DFT results

formula, symmetry, functional, compression modulus [GPa]
CaMoN3, C2/m, r2SCAN meta-GGA, 113
Tl2Ge2S5, C2/c, r2SCAN+rVV10, 22
ScHf3Zr2N6, C2/m, r2SCAN meta-GGA, 261
Sr3Mg2Al7, R-3m, r2SCAN meta-GGA, 51